| crystal | symmetry | functional | excess enthalpy over a mechanical mixture of Imm2 Sn2Si3 and Imm2 Sn2Ge3 [meV per atom] |
|---|---|---|---|
| Sn2SiGe2 | Imm2 | GFN1-xTB (tight binding) | -72.78 |